Computed values

- tetragonal YRhBi2 [P4/nmm]: r²SCAN+rVV10 NN Rh–Bi separation 2.75 Å, NN Y–Rh separation 3.13 Å, Bi–Bi nearest-neighbor distance 3.21 Å
- SrCu2P4 [Fddd]: DFT (r2SCAN) bare plasma frequency ωpl 1.49 eV, rms electron group velocity at EF 3.57 ×10⁵ m/s, ρ0λ product 86.9 ×10⁻¹⁶ Ω m², smallest principal plasma frequency 1.34 eV, largest principal value of ωp 1.63 eV, ρ × λ (best axis) 80.2 ×10⁻¹⁶ Ω m²
- tetragonal NiPd3Cu4 [P4/mmm]: DFT (r2SCAN) mean atoms-in-molecules (AIM) basin volume for Ni 11.2 Å3, mean atoms-in-molecules (AIM) basin volume for Pd 15.5 Å3, mean atoms-in-molecules (AIM) basin volume for Cu 10.9 Å3
- CdZnIn4O8 [R3m]: r²SCAN shifted to the HSE06 gap calculated absorption onset energy minus bandgap 0.39 eV, direct absorption onset at α = 10 μm⁻¹ 3.65 eV, coefficient of direct absorption for 589 nm light 0.11 per μm, ideal solar cell efficiency for a 0.5 μm thick absorber with direct absorption only 12.2 %
- monoclinic KAlP [C2/m]: DFT (r2SCAN) NN Al–P separation 2.44 Å, NN K–P separation 3.09 Å
- Ti3Ni7 [C2/m]: DFT (r2SCAN) unscreened plasma energy of the conduction electrons 2.25 eV, minimum Drude plasma frequency over polarization directions 1.13 eV, lowest volume plasmon energy Ep 12.99 eV, solar absorptance at zero transmittance 40 %, visible light transmittance of a 10 nm film 11 %, width of the photon-energy range with hyperbolic dispersion 0.00 eV
- monoclinic CaNTe [P21/c]: r²SCAN+rVV10 valence-band separation Ev1 − Ev2 0.02 eV
- C12H22Br2 [C2/c]: r²SCAN+rVV10 valence-band separation Ev1 − Ev2 0.25 eV
- orthorhombic ordered Sr1.5Ca0.5Ge [Ibam]: DFT (r2SCAN) enthalpy of formation -0.62 eV per atom
- tetragonal CaEu2AsBr3 [P4/mmm]: hybrid DFT (HSE06) calculated electronic band gap 0.91 eV
- cubic Ni4CoFeS8 [F-43m]: DFT (r2SCAN) N(EF) 0.58 per eV per atom
- trigonal Nb3Te4Se2 [P3m1]: r²SCAN+rVV10 maximum sphere-projected spin moment 0.58 Bohr magnetons
- monoclinic CsRbSiSe2S [C2/m]: r²SCAN+rVV10 me* 1.20 mₑ
- tetragonal Ta4NiIr [I422]: DFT (r2SCAN) mean atoms-in-molecules (AIM) basin volume for Ta 16.1 Å3, mean atoms-in-molecules (AIM) basin volume for Ni 13.9 Å3, mean atoms-in-molecules (AIM) basin volume for Ir 20.3 Å3
- trigonal Bi2Se3 [P-3m1]: r²SCAN+rVV10 mean Bader charge on bismuth atoms 1.11 e, mean Bader charge on selenium atoms -0.74 e
- KNa3TcO5 [C2/m]: DFT (r2SCAN) NN Tc–O separation 1.77 Å, NN Na–O separation 2.24 Å, NN K–O separation 2.80 Å
- Sc3PtC [Pm-3m]: DFT (r2SCAN) calculated Eg^SOC 0.00 eV
- hexagonal ScPt2Ga [P63/mmc]: DFT (r2SCAN) bare plasma frequency ωpl 4.83 eV, rms electron group velocity at EF 5.10 ×10⁵ m/s, ρ0λ product 12.3 ×10⁻¹⁶ Ω m², smallest principal plasma frequency 3.98 eV, largest principal value of ωp 5.21 eV, ρ × λ (best axis) 10.7 ×10⁻¹⁶ Ω m²
- hexagonal Zr4AuInC2 [P-6m2]: DFT (r2SCAN) bare plasma frequency ωpl 3.42 eV, rms electron group velocity at EF 4.16 ×10⁵ m/s, ρ0λ product 20.1 ×10⁻¹⁶ Ω m², smallest principal plasma frequency 1.59 eV, largest principal value of ωp 4.04 eV, ρ × λ (best axis) 15.0 ×10⁻¹⁶ Ω m²
- AmTl9Po6 [I4/m]: r²SCAN+rVV10 6p orbital population per Tl atom (occupied states) 1.2, DOS-weighted average of E − EF over occupied Tl 6p states -3.37 eV, 6p orbital population per Po atom (occupied states) 4.2, DOS-weighted average of E − EF over occupied Po 6p states -1.69 eV
- orthorhombic Sc3Zn9Al2 [Immm]: DFT (r2SCAN) imaginary part of the interband dielectric function at 3 eV 16, imaginary part of the interband dielectric function at 5 eV 9.1
- tetragonal ordered Sr0.5Ca0.5TcO4 [I-4]: DFT (r2SCAN) enthalpy of formation -2.25 eV per atom
- monoclinic AgMo2O2(PO4)(P2O7) [P21/c]: r²SCAN+U Curie point Tc 5.3 K, magnetic transition temperature from mean-field theory (MFT) 19 K, Curie–Weiss θ -20 K, total magnon bandwidth W_mag 9.4 meV
- triclinic C14H15BrINO2 [P-1]: r²SCAN+rVV10 mean Bader charge on carbon atoms 0.19 e, mean Bader charge on hydrogen atoms 0.07 e, mean Bader charge on oxygen atoms -1.20 e, mean Bader charge on nitrogen atoms -1.36 e, mean Bader charge on iodine atoms 0.18 e, mean Bader charge on bromine atoms -0.10 e